| compound | symmetry | case | functional | remark | result |
|---|---|---|---|---|---|
| Mn2Co2N | P4/mmm | biaxial ε∥ = -2%, (110) plane | PET-OMat-S (machine-learned potential) | - | energy difference ΔE with respect to the unstrained lattice 8.935 meV per atom; ⟨σ∥⟩ (tension positive) -6.985 GPa |
| BST 50/50 (BaSrTi2O6) | R3m | biaxial ε∥ = -1%, (0001) plane | rigid-ion Morse (force field) | doubtful | energy difference ΔE with respect to the unstrained lattice 2.986 meV per atom; ⟨σ∥⟩ (tension positive) -3.931 GPa |
| HfZrSi2O8 | I-4m2 | +1% biaxial strain in the (110) plane | GGA-PBEsol | - | energy difference ΔE with respect to the unstrained lattice 2.085 meV per atom; ⟨σ∥⟩ (tension positive) 3.244 GPa |
| elemental tin (Sn) | P63/mmc | biaxial ε∥ = +0.8%, (11-20) plane | GFN1-xTB (tight binding) | - | energy difference ΔE with respect to the unstrained lattice 1.228 meV per atom; ⟨σ∥⟩ (tension positive) 0.695 GPa |
| Co4GeSi3 | R3 | uniaxial [11-20] strain of -1% | r²SCAN | - | energy difference ΔE with respect to the unstrained lattice 1.072 meV per atom; uniaxial stress (tension positive) -3.164 GPa |
| NiZn5O6 | P3m1 | -1% biaxial strain in the (0001) plane | rigid-ion Morse (force field) | - | energy difference ΔE with respect to the unstrained lattice 1.398 meV per atom; ⟨σ∥⟩ (tension positive) -1.948 GPa |
| Hf2TiCrN4 | P2/m | +1.5% biaxial strain in the (100) plane, other dimensions held | PET-OMat-S (machine-learned potential) | - | energy difference ΔE with respect to the unstrained lattice 8.192 meV per atom; ⟨σ∥⟩ (tension positive) 8.274 GPa |
| cadmium difluoride (CdF2) | - | free-standing 2D crystal, +0.8% uniaxial strain along the shortest lattice vector | PET-OMat-S (machine-learned potential) | - | energy difference ΔE with respect to the unstrained lattice 0.258 meV per atom; uniaxial stress (tension positive) 0.288 N/m |
| MgZn3O4 | Amm2 | uniaxial [010] strain of -1.2% | rigid-ion Morse (force field) | - | energy difference ΔE with respect to the unstrained lattice 0.521 meV per atom; uniaxial stress (tension positive) -1.208 GPa |
| TiGeSi | C2/c | biaxial ε∥ = +0.8%, (001) plane | PET-MAD-S 1.6 (machine-learned potential) | - | energy difference ΔE with respect to the unstrained lattice 1.254 meV per atom; ⟨σ∥⟩ (tension positive) 1.632 GPa |
| SnSi3 | P3m1 | uniaxial [1-100] strain of +2.4% | GFN1-xTB (tight binding) | - | energy difference ΔE with respect to the unstrained lattice 3.879 meV per atom; uniaxial stress (tension positive) 2.191 GPa |
| cadmium metastannate (CdSnO3) | R32 | (11-20) plane strained biaxially by +3%, remaining dimensions unchanged | MACE-MPA-0 (machine-learned potential) | - | energy difference ΔE with respect to the unstrained lattice 20.65 meV per atom; ⟨σ∥⟩ (tension positive) 7.700 GPa |